First-principles data

Rh$_{3}$Pt (Pm$\bar{3}$m) was studied in rev-vdW-DF2, where its volume per atom equals 14 Å^3/atom.
Pd$_{6}$Ge$_{2}$Si (P$\bar{6}$2m) was studied in optPBE-vdW, where its calculated band gap equals 0.0 eV.
Within r2SCAN, Cd$_{3}$ZnSTe$_{3}$ (R3m) is found to have a harmonic mean of the directional hole effective masses of 0.231 m_e.
HfNbC (R3m) (on the lattice of TiNbC) was studied in PBEsol (remark: without LO-TO splitting), where its highest phonon wavenumber at q = 0 (without LO–TO splitting) equals 706 cm^-1.